Computed values

compound, symmetry, method, result
orthorhombic LiYb4AuO8, #65, DFT (r2SCAN), minimum Li–O interatomic distance 1.89 Å; minimum Au–O interatomic distance 1.96 Å; minimum Yb–O interatomic distance 2.23 Å
orthorhombic La2AuIn3, #25, DFT (r2SCAN), formation energy per atom -0.74 eV/atom
BaRhBN, P4/nmm, DFT (r2SCAN), electric field gradient Vzz at B -2.22 ×10²¹ V/m²; EFG asymmetry (B) 0.00; B quadrupolar coupling magnitude 2.18 MHz; highest B NQR frequency 1.09 MHz; electric field gradient Vzz at N -2.00 ×10²¹ V/m²; EFG asymmetry (N) 0.00
monoclinic La3Pt2Ga4, #12, DFT (r2SCAN), unscreened Drude plasma energy 3.06 eV; lowest unscreened intraband plasma energy over electric-field directions 2.07 eV; energy of the lowest plasmon mode 12.84 eV; localized surface plasmon resonance quality factor −ε1/ε2 at 633 nm 0.24; fraction of incident sunlight absorbed by an opaque specimen 42 %; visible light transmittance of a 10 nm film 30 %
monoclinic PtS2Cl2, #12, r²SCAN with spin–orbit coupling, valence-band spin-splitting energy 0.00 meV; linear-in-k valence-band spin-splitting parameter 0.00 eV Å; conduction-band spin splitting Δc 0.00 meV; spin-splitting coefficient αCB 0.00 eV Å
Ti3NbV8, R3m, DFT (r2SCAN), 3d-projected electron count per Ti site in the occupied bands 2.8; mean energy of the filled titanium 3d states measured from the Fermi level -0.93 eV; 4d-projected electron count per Nb site in the occupied bands 4.4; mean energy of the filled niobium 4d states measured from the Fermi level -1.35 eV; 3d-projected electron count per V site in the occupied bands 4.0; mean energy of the filled vanadium 3d states measured from the Fermi level -1.14 eV
rhombohedral AgBiS2, #166, DFT (r2SCAN), hole eff. mass (ab plane) 0.32 m0; effective mass of holes in the c direction 0.37 m0
Pd3Pt12Cu, P4/mmm, DFT (r2SCAN), DOS(EF) 1.42 per eV per atom
Rb2Fe(SO4)2·6H2O Tutton salt, -, r²SCAN+U, "hydrostatic pressure coefficient of the energy gap -5.7 meV/GPa; theoretical hydrostatic deformation potential of the gap (dE_g/dlnV) 0.15 eV; theoretical rate of change of the minimum vertical gap with the natural logarithm of volume 0.15 eV; relative change in magnetic moment per unit volumetric strain, (dM/M)/(dV/V) 0.00; bulk modulus of elasticity 25.9 GPa"
orthorhombic CsTl2Br4, #63, r²SCAN+rVV10, avg. Bader charge (Cs) 0.85 e; avg. Bader charge (Tl) 0.76 e; avg. Bader charge (Br) -0.59 e
orthorhombic Y6Co2Sb, #71, DFT (r2SCAN), orbital-resolved DOS at EF for Y 4d (eV⁻¹ per Y atom) 0.56; orbital-resolved DOS at EF for Co 3d (eV⁻¹ per Co atom) 0.34; orbital-resolved DOS at EF for Sb 5s (eV⁻¹ per Sb atom) 0.011; orbital-resolved DOS at EF for Sb 5p (eV⁻¹ per Sb atom) 0.070
tetragonal Mn2P, #129, DFT (r2SCAN), minimum Mn–P interatomic distance 2.34 Å
triclinic TaTe2Br6, #2, r²SCAN+rVV10, compression modulus 14 GPa
Ca2RhPt3Ge4, P-4m2, DFT (r2SCAN), avg. Bader vol. (Ca) 13.3 Å3; avg. Bader vol. (Rh) 19.6 Å3; avg. Bader vol. (Pt) 24.3 Å3; avg. Bader vol. (Ge) 16.1 Å3
tetragonal MnNiCu2, #123, DFT (r2SCAN), intensity reflection coefficient at 450 nm 60 %; intensity reflection coefficient at 550 nm 60 %; intensity reflection coefficient at 633 nm 62 %; intensity reflection coefficient at 650 nm 62 %
triclinic BaAg2SiTeSe3, #1, r²SCAN+rVV10, electron effective mass mn* (density of states) 0.47 m0; CB effective density of states at 300 K 8.1e+18 per cm³; gap to the next-higher conduction band 1.39 eV; hole effective mass 0.36 m0; mdh* 0.37 m0; valence-band effective DOS at 300 K 5.6e+18 per cm³
monoclinic Tl2MnCl5, #8, r²SCAN+U+rVV10, hole effective mass at 16° from the normal to the ab plane 1.4 m0; hole effective mass along the b axis 3.2 m0; hole mass 16° off the a-axis 6.4 m0
hexagonal Sc4InAlN2, #187, DFT (r2SCAN), electric field gradient Vzz at In -28.7 ×10²¹ V/m²; EFG asymmetry (In) 0.00; In quadrupolar coupling magnitude 535 MHz; highest In NQR frequency 89.2 MHz; electric field gradient Vzz at Al -5.43 ×10²¹ V/m²; EFG asymmetry (Al) 0.00
orthorhombic Ra2US4, #55, r²SCAN+rVV10, distance to the convex hull 25 meV atom⁻¹; crystal binding energy relative to isolated atoms 5.22 eV/atom; ρ 6.24 g/cc; formation energy with SOC -2.126 eV/atom
AgAuSe4, P21/m, r²SCAN+rVV10, cell volume per atom 23.3 A^3/atom
rhombohedral Bi3Mn2Sb3O14, #166, hybrid DFT (HSE06), theoretical Eg 2.67 eV
monoclinic La4Y11S22, #12, DFT (r2SCAN), avg. Bader charge (La) 1.90 e; avg. Bader charge (Y) 2.03 e; avg. Bader charge (S) -1.36 e
orthorhombic La2CoO4, Cmce, r²SCAN+U, E(VB) − E(VB−1) in the spin channel of the valence-band maximum 0.20 eV
rhombohedral Ni3Au2Al2, #166, DFT (r2SCAN), Drude plasma energy ħΩ_p 5.57 eV; RMS Fermi velocity 5.78 ×10⁵ m/s; product of resistivity and mean free path 9.39 ×10⁻¹⁶ Ω m²; smallest principal plasma frequency 5.47 eV; maximum plasma frequency 5.62 eV; figure of merit ρλ along the optimal transport axis 9.17 ×10⁻¹⁶ Ω m²
monoclinic K2PuI4Cl2, #12, r²SCAN+rVV10, total magnetic moment per atom 0.00 Bohr magnetons per atom
orthorhombic Pt2Cu5Zn, #55, DFT (r2SCAN), closest Cu–Cu contact distance 2.59 Å; minimum Pt–Zn interatomic distance 2.59 Å
hexagonal WMo3Te2Se6, #187, hybrid DFT (HSE06), theoretical minimum direct band gap 0.89 eV; theoretical band gap including spin-orbit coupling 0.58 eV; theoretical spin-orbit-corrected direct band-gap energy 0.58 eV
NiAuSn4, P4/mmm, DFT (r2SCAN), cell volume per atom 22.8 A^3/atom
SrSnN2, I-42d, DFT (r2SCAN), electron mass m* in the basal (ab) plane 0.30 m0; me*[001] 0.22 m0
Dy4PdGa12, Im-3m, DFT (r2SCAN), "lightness (L*) 83; CIELAB a* (+ red, − green) 0.00; b* value -2; chroma C* 2"
tetragonal NiCuSn4, #123, DFT (r2SCAN), Drude plasma energy ħΩ_p 6.35 eV; RMS Fermi velocity 9.28 ×10⁵ m/s; product of resistivity and mean free path 11.9 ×10⁻¹⁶ Ω m²; smallest principal plasma frequency 6.14 eV; maximum plasma frequency 6.74 eV; figure of merit ρλ along the optimal transport axis 10.8 ×10⁻¹⁶ Ω m²
NaLi3MnH6, R-3m, DFT (r2SCAN), electron effective mass mn* (density of states) 4.7 m0; CB effective density of states at 300 K 2.6e+20 per cm³; energy distance to the next-lowest conduction band with the same spin orientation 1.05 eV; hole effective mass 48 m0; mdh* 33 m0; valence-band effective DOS at 300 K 4.8e+21 per cm³